{"compound": "FeSO4F", "space_group": "C2/c", "system": "Ti_Fe, 1-in-4 replacement", "method": "DFT (PBEsol)", "remark": "not the ground state", "energy of substitution [eV]": -6.0}
{"compound": "Ti2CrCo", "space_group": "Fm-3m", "system": "Mn_Ti, 1-in-16 replacement", "method": "DFT (PBEsol)", "energy of substitution [eV]": 0.3}
{"compound": "AgGa6Sn", "space_group": "P4/mmm", "system": "Mg_Ag, 1-in-4 replacement", "method": "vdW-DF-cx", "remark": "doubtful: it includes the strain energy of another functional's geometry", "energy of substitution [eV]": -0.5}
{"compound": "Sc2GeTe", "space_group": "R-3m", "system": "Sb_Te, 1-in-7 replacement", "method": "DFT (PBEsol)", "energy of substitution [eV]": 1.0}
{"compound": "ScRhTe", "space_group": "F-43m", "system": "Pt_Rh, 1-in-8 replacement", "method": "HSE06 hybrid DFT", "remark": "doubtful: it includes the strain energy of another functional's geometry", "energy of substitution [eV]": 1.2}
{"compound": "CaRh3O4", "space_group": "Pm-3n", "system": "B_O, 1-in-16 replacement", "method": "SevenNet-0 (machine-learned potential)", "energy of substitution [eV]": 3.9}
{"compound": "K2AcBiSe4", "space_group": "P2/m", "system": "Ba_Ac, 1-in-4 replacement", "method": "PET-OMat-S (machine-learned potential)", "energy of substitution [eV]": 1.6}
{"compound": "HfTe3", "space_group": "P2_1/m", "system": "Bi_Hf, 1-in-8 replacement", "method": "vdW-DF3-opt1", "remark": "doubtful: it includes the strain energy of another functional's geometry", "energy of substitution [eV]": 3.2}
{"compound": "InGa4Al3As8", "space_group": "Pm", "system": "Cd_Ga (site 4 of 4), 1-in-16 replacement", "method": "DFT-LDA", "remark": "doubtful: it includes the strain energy of another functional's geometry", "energy of substitution [eV]": 1.1}
{"compound": "beta-LaYbS3", "system": "Ba_La, 1-in-6 replacement", "method": "r2SCAN meta-GGA", "energy of substitution [eV]": 2.4}
{"compound": "Li3HTeO4", "space_group": "P2_1/m", "system": "Cu_Li (site 1 of 2), 1-in-12 replacement", "method": "HSE06+D3(BJ)", "remark": "doubtful: it includes the strain energy of another functional's geometry", "energy of substitution [eV]": 3.5}
{"compound": "Fe13Ge3", "space_group": "Pm-3m", "system": "Zn_Ge, 1-in-6 replacement", "method": "MACE-MPA-0 (machine-learned potential)", "energy of substitution [eV]": 0.6}